First-principles data

1. MoOBr3 surface species on a Mo3Si(110) slab with silicon termination: rev-vdW-DF2 (remark: some starts fell apart, so it may be short-lived) maximum Mo–Br bond distance in the adsorbate 2.77 Å, adsorbate Mo–O bond length 2.14 Å